DFT results

Q: What does PBEsol give for the (11-20) surface of PtCoO2 (R-3m) (8.4 Å film)?
A: The mean NN distance is 1.889 angstrom, the film thickness (nucleus to nucleus) is 6.999 angstrom and the shortest interatomic distance is 1.837 angstrom.

Task: estimate the r2SCAN result for the (11-20) surface of PtCuAl4 (R-3m) (6.2 Å film).
Answer: mean NN distance 2.459 angstrom, film thickness (nucleus to nucleus) 4.079 angstrom and shortest interatomic distance 2.427 angstrom

Q: What does PBE give for Al1 Ga2 N1 P2(010) surface (Cm) (film thickness 3.7 Å)?
A: The mean NN distance is 2.003 angstrom, the film thickness (nucleus to nucleus) is 2.757 angstrom and the shortest interatomic distance is 1.821 angstrom.

Q: What does r2SCAN give for Al2 As1 Ga2 P3(010) surface (Cm) (film thickness 5.9 Å)?
A: The mean NN distance is 2.349 angstrom, the film thickness (nucleus to nucleus) is 4.464 angstrom and the shortest interatomic distance is 2.312 angstrom.

Q: What does PBE give for the (11-20) surface of RuPdSi4 (R-3m) (4.0 Å film)?
A: The mean NN distance is 2.418 angstrom, the film thickness (nucleus to nucleus) is 2.390 angstrom and the shortest interatomic distance is 2.335 angstrom.

Task: estimate the PBEsol result for As1 Ga3 Sb2(100) surface (I-4m2) (film thickness 8.4 Å).
Answer: mean NN distance 2.544 angstrom, film thickness (nucleus to nucleus) 7.007 angstrom and shortest interatomic distance 2.428 angstrom

Task: estimate the PBEsol result for In1 N3 Sc2(10-10) surface (P-3m1) (film thickness 5.6 Å).
Answer: mean NN distance 2.025 angstrom, film thickness (nucleus to nucleus) 4.444 angstrom and shortest interatomic distance 2.002 angstrom

Task: estimate the PBEsol result for the (10-11) surface of SiC2 (P-3m1) (11.9 Å film).
Answer: mean NN distance 1.619 angstrom, film thickness (nucleus to nucleus) 11.15 angstrom and shortest interatomic distance 1.373 angstrom

Q: What does PBEsol give for a thin (001)-oriented layer of Cr (~10 Å thick, outermost Cr replaced by Mn) (remark: doubtful)?
A: The mean NN distance is 2.438 angstrom, the thickness excluding van der Waals radii is 8.496 angstrom and the distance from a substituted site to the nearest host atom in the film is 2.438 angstrom.

Task: estimate the PBE result for tetragonal BaFe2As2(101) surface (I4/mmm) (film thickness 3.8 Å) (remark: doubtful).
Answer: mean NN distance 2.475 angstrom, film thickness (nucleus to nucleus) 3.107 angstrom and shortest interatomic distance 2.273 angstrom

Task: estimate the rev-vdW-DF2 result for an isolated sheet of Mo1 Se1 Te1 (P6_3mc) (2-layer stack).
Answer: mean NN distance 2.611 angstrom, thickness excluding van der Waals radii 10.31 angstrom and average interlayer spacing 6.818 angstrom

Task: estimate the PBEsol result for the (110) surface of NaC (I41/acd) (9.5 Å film).
Answer: mean NN distance 1.890 angstrom, film thickness (nucleus to nucleus) 8.015 angstrom and shortest interatomic distance 1.261 angstrom

Q: What does PBEsol give for Al1 In2 N6 Sc3(100) surface (C2/m) (film thickness 4.8 Å)?
A: The mean NN distance is 2.121 angstrom, the film thickness (nucleus to nucleus) is 3.222 angstrom and the shortest interatomic distance is 2.058 angstrom.

Task: estimate the PBEsol result for As1 In3 N1 P1(100) surface (Imm2) (film thickness 6.0 Å).
Answer: mean NN distance 2.366 angstrom, film thickness (nucleus to nucleus) 4.927 angstrom and shortest interatomic distance 2.153 angstrom

Q: What does PBEsol give for As2 Ga2 In1 P1(100) surface (I-4m2) (film thickness 6.1 Å)?
A: The mean NN distance is 2.446 angstrom, the film thickness (nucleus to nucleus) is 4.715 angstrom and the shortest interatomic distance is 2.358 angstrom.

Task: estimate the PBE result for Pb5 S4 Se1(11-20) surface (R-3m) (film thickness 8.6 Å).
Answer: mean NN distance 2.768 angstrom, film thickness (nucleus to nucleus) 6.550 angstrom and shortest interatomic distance 2.748 angstrom

Q: What does PBEsol give for C1 Ge2 Si1(100) surface (Pmn2_1) (film thickness 9.3 Å)?
A: The mean NN distance is 2.037 angstrom, the film thickness (nucleus to nucleus) is 7.739 angstrom and the shortest interatomic distance is 1.786 angstrom.

Task: estimate the PBE+D3(BJ) result for an isolated sheet of In1 Sb1 Te3 (R3m) (3-layer stack).
Answer: mean NN distance 2.981 angstrom, thickness excluding van der Waals radii 26.73 angstrom and average interlayer spacing 9.815 angstrom

Q: What does PBEsol give for Mo3 V1(010) surface (Cmmm) (film thickness 6.6 Å)?
A: The mean NN distance is 2.610 angstrom, the film thickness (nucleus to nucleus) is 4.324 angstrom and the shortest interatomic distance is 2.598 angstrom.

Task: estimate the PBEsol result for Al1 In4 N5(110) surface (C2/m) (film thickness 9.1 Å).
Answer: mean NN distance 2.100 angstrom, film thickness (nucleus to nucleus) 8.337 angstrom and shortest interatomic distance 1.896 angstrom

Q: What does PBE give for Li2 O2 Pd1(010) surface (Immm) (film thickness 3.8 Å)?
A: The mean NN distance is 1.935 angstrom, the film thickness (nucleus to nucleus) is 1.861 angstrom and the shortest interatomic distance is 1.905 angstrom.

Q: What does PBE give for Ge2 Nb1 Si2 Ti1(100) surface (C2) (film thickness 4.3 Å)?
A: The mean NN distance is 2.549 angstrom, the film thickness (nucleus to nucleus) is 2.540 angstrom and the shortest interatomic distance is 2.461 angstrom.

Task: estimate the PBEsol result for the (10-10) surface of wurtzite GaAs (P63mc) (10.4 Å film).
Answer: mean NN distance 2.432 angstrom, film thickness (nucleus to nucleus) 8.647 angstrom and shortest interatomic distance 2.377 angstrom

Task: estimate the PBE result for tetragonal HfO2(100) surface (film thickness 7.2 Å).
Answer: mean NN distance 2.023 angstrom, film thickness (nucleus to nucleus) 5.689 angstrom and shortest interatomic distance 2.008 angstrom